Computed values

According to r²SCAN+rVV10, NaTl3Cl6 (P21/c) has a CBM effective mass of 1.30 m_e.

At the r²SCAN+rVV10 level, AuAgSr2Sb2 (#187) shows a shear modulus G of 32.3 GPa, a tensile modulus of 80.7 GPa, a Poisson's ratio of 0.25, a ρ of 7.19 g/cm³, a hydrostatic bulk modulus of 48.5 GPa and an elastic anisotropy (universal index) of 0.52.

At the r²SCAN+rVV10 level, Bi2Sn3In2 (#58) shows a plasma frequency ωp of 5.16 eV, a root-mean-square Fermi velocity of 7.83 ×10⁵ m/s, a ρ·λ of 15.9 ×10⁻¹⁶ Ω m², a smallest principal plasma frequency of 4.03 eV, an ωp,max of 6.39 eV and a ρ × λ (best axis) of 11.2 ×10⁻¹⁶ Ω m².

According to DFT (r2SCAN), MoMn2Ge (#139) has a log-log slope of magnetic moment versus volume of 0.98 and a hydrostatic bulk modulus of 131 GPa.